Task: estimate the r²SCAN result for CuHgCdInTe4 (space group I-4).
Answer: theoretical density 6.35 g/cm³ and cohesive energy per atom 2.48 eV/atom

Task: estimate the r²SCAN result for YCo2In (space group Fm-3m).
Answer: theoretical density 7.61 g/cm³, energy relative to competing phases 207 meV atom⁻¹, cohesive energy per atom 4.10 eV/atom and electronic DOS g(E_F) 0.54 per eV per atom

Task: estimate the r²SCAN result for LiTi3O4 (space group C2/m).
Answer: theoretical density 4.85 g/cm³, energy relative to competing phases 79 meV atom⁻¹, cohesive energy per atom 6.12 eV/atom and electronic DOS g(E_F) 0.26 per eV per atom

Task: estimate the r²SCAN+rVV10 result for Y4Rh3PtSbTe3 (space group R3m).
Answer: theoretical density 8.23 g/cm³, energy relative to competing phases 24 meV atom⁻¹ and cohesive energy per atom 5.52 eV/atom